compound	system	method	shortest As–Ga bond length [Å]	length of the longest arsenic–gallium bond [Å]	bond length between surface As and adsorbate Zr [Å]
clean GaAs(110) slab	surface As atom (bonded to 3 Ga, and to Zr of the adsorbate; 0.1 Å below the adsorbate-free surface's top heavy atom) beside intact adsorbed ZrCp(NMe2)3, 0.74 nm⁻² coverage	r2SCAN+rVV10	2.40	2.46	3.26